r2SCAN+U run on ZnFe(PO4)2 (space group No. 11), T = 600 K (remark: metallic, and in good metals electrons carry most of the heat; the lattice part leaves out scattering by electrons, so may be too high) finished: lattice thermal conductivity (a) = 1.8 W/(m K), lattice thermal conductivity (b) = 1.6 W/(m K), lattice thermal conductivity (c) = 1.6 W/(m K)
r²SCAN run on LiPdAlF6 (space group No. 163), T = 600 K finished: lattice thermal conductivity = 3.2 W/(m K), isotopically pure lattice thermal conductivity = 3.2 W/(m K), lattice thermal conductivity in 100 nm grains = 2.7 W/(m K), lattice thermal diffusivity = 0.88 mm²/s, isochoric heat capacity = 3.58 MJ/(m³ K), heat capacity weighted anharmonic linewidth percent of frequency = 7.3